crystal, symmetry, theory, result, observed
GaSe, No. 58, GW (G0W0@r2SCAN), threshold energy for strong absorption (10 per micrometer) 2.578 eV; reflectance (589 nm) 34.09 %; refractive index at a wavelength of 589 nm 3.806; k at 589 nm 0.000; refractive index at a wavelength of 193 nm 1.752; k at 193 nm 2.526, GaSe (phase not stated): refractive index 2.6 (mid-infrared)
Al8Ge, No. 139, r²SCAN, B_0 88 GPa, -